Calculated properties

Q: What does vdW-DF3-opt1 give for the Ga_Pt defect in Pt2Ru3 (space group #139) (1/10 substitution)?
A: The density of states within about 0.4 eV of the Fermi level is 1.071 states/eV per atom.

Task: estimate the HSE06 result for a Cu4Ni4Pt(110) slab (space group #139) (film thickness 10.7 Å).
Answer: calculated band gap 0.00 eV

Task: estimate the r2SCAN result for the Ga_Si defect in B20 nickel monosilicide (25% Ga-doped).
Answer: density of states within about 0.4 eV of the Fermi level 0.294 states/eV per atom

Task: estimate the PBEsol result for F substituting for O (3-fold site) in SrMgS2O8 (space group R-3) (1 in 24) (remark: doubtful: the cell isn't fully relaxed).
Answer: substitution energy 1.25 eV